C15 NbCr2 [Fd-3m], -0.8% uniaxial strain along [001]; AM05; mean density of states in a window of roughly ±0.2 eV centred on E_F: 1.161 states/eV per atom; energy relative to the unstrained structure: 0.454 meV per atom; tension-positive uniaxial stress: -1.263 GPa
Ir4Cd4AlB [C2/m], on the lattice of Ir4In4AlB; PBEsol; mean density of states in a window of roughly ±0.2 eV centred on E_F: 0.373 states/eV per atom
tetragonal Sn2GaMgBa [I-4m2, No. 119]; LDA; mean density of states in a window of roughly ±0.2 eV centred on E_F: 0.420 states/eV per atom
orthorhombic ordered Zr0.5Ti0.5TaB2 [Pmm2, No. 25]; TPSS; mean density of states in a window of roughly ±0.2 eV centred on E_F: 0.373 states/eV per atom
PtPd2 [Cmcm], -4.5% uniaxial strain along [001]; AM05; mean density of states in a window of roughly ±0.2 eV centred on E_F: 1.860 states/eV per atom
monoclinic AlAu2Zn [Cm, No. 8]; vdW-DF3-opt1; mean density of states in a window of roughly ±0.2 eV centred on E_F: 0.232 states/eV per atom; ⟨v_F⟩: 10.66 10⁵ m/s
rhombohedral Y2BaSi6 [R-3m, No. 166]; sX-LDA (remark: doubtful); mean density of states in a window of roughly ±0.2 eV centred on E_F: 0.452 states/eV per atom
NiZnAs [F-43m]; WC; mean density of states in a window of roughly ±0.2 eV centred on E_F: 0.397 states/eV per atom; ⟨v_F⟩: 7.251 10⁵ m/s
cubic IrNbTaHf [F-43m, No. 216]; optB88-vdW; mean density of states in a window of roughly ±0.2 eV centred on E_F: 0.851 states/eV per atom; ⟨v_F⟩: 3.370 10⁵ m/s
cubic Rh2ZrSc [Fm-3m, No. 225]; AM05; mean density of states in a window of roughly ±0.2 eV centred on E_F: 0.781 states/eV per atom; ⟨v_F⟩: 4.232 10⁵ m/s
Nb2CdCl6 [C2/m]; r2SCAN+D3(BJ)+SOC; mean density of states in a window of roughly ±0.2 eV centred on E_F: 0.305 states/eV per atom
orthorhombic NiRhW2 [Pmm2, No. 25]; optB86b-vdW; mean density of states in a window of roughly ±0.2 eV centred on E_F: 0.681 states/eV per atom; ⟨v_F⟩: 4.302 10⁵ m/s
orthorhombic ordered Hf2.5Zr0.5GaN [Amm2, No. 38]; vdW-DF3-opt1; mean density of states in a window of roughly ±0.2 eV centred on E_F: 0.513 states/eV per atom
tetragonal AgZr2Lu2 [I4/mmm, No. 139], constrained to the Sc2Zr2Ag lattice; r2SCAN; mean density of states in a window of roughly ±0.2 eV centred on E_F: 1.089 states/eV per atom
trigonal PtVS2Se2 [P3m1, No. 156]; MS2; mean density of states in a window of roughly ±0.2 eV centred on E_F: 0.379 states/eV per atom; spin polarization near the Fermi level: 66.05 %; largest atomic spin magnetic moment: 1.405 μB
hexagonal InMg2 [P-62m, No. 189]; optB88-vdW (remark: doubtful); mean density of states in a window of roughly ±0.2 eV centred on E_F: 0.340 states/eV per atom